bare Cu2O(111), surface Cu atom (bonded to H and O; 0.8 Å below the adsorbate-free surface's top heavy atom) beside reacted SiH3(NiPr2) (split into C6H16NSi (on Cu and O) and H (on Cu)), coverage 0.81 per nm² | PBEsol ΔSCF on r²SCAN+rVV10 geometries (remark: its lab check passed, but had no case like this; another termination may be more stable; the surface is metastable, as it has a lower form; includes a rearrangement of the slab; other products may be lower; less sure for a transition metal in a compound) | Cu 2p3/2 core-level shift with respect to the substrate line 0.49 eV